Simulation summary

AgBiF4 [P4/mmm] | DFT (PBEsol) | softest optical mode frequency at q = 0 (negative if unstable): 68.19 cm⁻¹ | ε_∞ (isotropic average): 3.444 | directionally averaged linear coefficient of thermal expansion (CTE) at 300 K: 23.54 ppm/K | basal-plane linear expansion coefficient α_⊥ at 300 K: 20.70 ppm/K | linear thermal expansion coefficient parallel to the c axis at 300 K: 29.23 ppm/K | Grüneisen constant γ at 300 K: 2.183
In3Ga2AlSb6 [P-4m2] | PET-OMat-S (machine-learned potential) | softest optical mode frequency at q = 0 (negative if unstable): 32.68 cm⁻¹ | average lattice thermal conductivity at 300 K: 8.855 W/m-K | in-plane (⊥ c) lattice thermal conductivity at 300 K: 9.571 W/m-K | c-axis lattice thermal conductivity at 300 K: 7.422 W/m-K | directionally averaged lattice thermal conductivity at 300 K without isotope scattering: 8.916 W/m-K